Calculated properties

K3MgNi2F9 (P4/mmm) / PBE+U / V/N: 13.4 A^3/atom
MoNb$_7$ (Pm$\bar{3}$), at the lattice parameters of W$_7$Mo / DFT-PBEsol / DOS within ~0.2 eV of E$_F$: 1.190 states/eV per atom